{"formula": "intermetallic TiCoGa5", "sg": "P4/mmm", "xc": "GGA-PBE", "mass density [g/cc]": 6.985, "mean nearest-neighbour distance [Å]": 2.539, "unit-cell parameter a [Å]": 4.084, "c-axis lattice parameter [Å]": 6.490, "mean distance between the titanium site and the 12 closest atoms [Å]": 2.834}
{"formula": "GeMoAs2F4", "sg": "Amm2", "xc": "PBE+D3(BJ)", "mass density [g/cc]": 4.028, "mean nearest-neighbour distance [Å]": 1.948, "unit-cell parameter a [Å]": 5.884, "mean distance between the arsenic site and the 2 closest atoms [Å]": 2.402}
{"formula": "intermetallic La2MoFePb2", "sg": "P-4m2", "xc": "GGA-PBE", "mass density [g/cc]": 8.783, "mean nearest-neighbour distance [Å]": 2.955, "unit-cell parameter a [Å]": 4.652, "c-axis lattice parameter [Å]": 7.375, "mean distance between the lead site and the 4 closest atoms [Å]": 2.834}
{"formula": "VWO5", "sg": "Pmm2", "xc": "GGA-PBE", "mass density [g/cc]": 5.779, "mean nearest-neighbour distance [Å]": 1.830, "unit-cell parameter a [Å]": 3.842, "lattice constant b [Å]": 12.29, "c-axis lattice parameter [Å]": 3.831, "mean distance between the vanadium site and the 2 closest atoms [Å]": 1.700}
{"formula": "barium lead ruthenium oxide BaPbRu2O6", "sg": "P4/nbm", "xc": "GGA-PBEsol", "mass density [g/cc]": 8.639, "mean nearest-neighbour distance [Å]": 2.110, "unit-cell parameter a [Å]": 5.589, "c-axis lattice parameter [Å]": 7.908}
{"formula": "barium strontium zirconium oxide BaSrZr2O6", "sg": "I4/mmm", "xc": "GGA-PBEsol", "mass density [g/cc]": 5.792, "mean nearest-neighbour distance [Å]": 2.254}
{"formula": "copper(II) sulphide (CuS)", "sg": "P63mc", "measured": "CuS (P63/mmc): density 4.6 g/cm³ (288 to 298 K)", "xc": "r2SCAN+D3(BJ)", "mass density [g/cc]": 4.703, "mean nearest-neighbour distance [Å]": 2.217, "unit-cell parameter a [Å]": 3.549, "c-axis lattice parameter [Å]": 6.189, "d_min(Cu–any atom) [Å]": 2.217}
{"formula": "strontium lead niobium oxide Sr2PbNbO6", "sg": "P4mm", "xc": "r²SCAN", "mass density [g/cc]": 6.201, "mean nearest-neighbour distance [Å]": 2.147, "unit-cell parameter a [Å]": 4.093, "c-axis lattice parameter [Å]": 9.133, "d_min(Pb–any atom) [Å]": 2.145}
{"formula": "intermetallic YGa5", "sg": "P6/mmm", "xc": "GGA-PBE", "mass density [g/cc]": 5.962, "mean nearest-neighbour distance [Å]": 2.851, "unit-cell parameter a [Å]": 5.575, "c-axis lattice parameter [Å]": 4.528, "average distance from the Ga site to its first coordination shell [Å]": 2.781}
{"formula": "Ag2SeBr6", "sg": "Fm-3m", "xc": "GGA-PBE", "mass density [g/cc]": 4.818, "mean nearest-neighbour distance [Å]": 2.801, "unit-cell parameter a [Å]": 10.22, "mean distance between the silver site and the 12 closest atoms [Å]": 3.613}
{"formula": "cubic perovskite caesium calcium fluoride", "sg": "Pm-3m", "case": "+2% (001) biaxial strain", "xc": "GGA-PBEsol", "mass density [g/cc]": 4.103, "mean nearest-neighbour distance [Å]": 2.442, "smallest first-neighbour distance of calcium [Å]": 2.222, "distance from calcium to the furthest atom in its first coordination sphere [Å]": 2.288, "εzz (z normal to the (001) plane) [%]": -0.932}
{"formula": "wolfram (W)", "sg": "Im-3m", "measured": "density 19.35 g/cm³ (cubic, 293 K), a = 3.16 Å (powder, Debye-Scherrer X-ray diffraction)", "xc": "GGA-PBEsol", "mass density [g/cc]": 19.39, "mean nearest-neighbour distance [Å]": 2.735, "unit-cell parameter a [Å]": 3.158, "mean distance between the tungsten site and the 8 closest atoms [Å]": 2.735}
{"formula": "C15 LaIr2", "measured": "a = 7.686 Å (C15 Cu2Mg type)", "xc": "GGA-PBE", "mass density [g/cc]": 15.00, "mean nearest-neighbour distance [Å]": 2.893, "unit-cell parameter a [Å]": 7.739, "mean distance between the lanthanum site and the 16 closest atoms [Å]": 3.244}
{"formula": "GeSiO4", "sg": "P2", "xc": "GGA-PBEsol", "mass density [g/cc]": 3.455, "mean nearest-neighbour distance [Å]": 1.661, "unit-cell parameter a [Å]": 5.548, "lattice constant b [Å]": 4.966, "c-axis lattice parameter [Å]": 8.619, "β (conventional cell) [degrees]": 90.07}
{"formula": "NbTi3Al4", "sg": "P4/mmm", "xc": "GGA-PBEsol", "mass density [g/cc]": 4.500, "mean nearest-neighbour distance [Å]": 2.793, "unit-cell parameter a [Å]": 3.950, "c-axis lattice parameter [Å]": 8.147, "mean distance between the aluminum site and the 12 closest atoms [Å]": 2.822}
{"formula": "tungsten zirconium tin sulfide WZr2SnS8", "sg": "C2/m", "xc": "GGA-PBE", "mass density [g/cc]": 4.343, "mean nearest-neighbour distance [Å]": 2.488, "unit-cell parameter a [Å]": 12.17, "lattice constant b [Å]": 7.344, "c-axis lattice parameter [Å]": 7.496, "β (conventional cell) [degrees]": 122.2}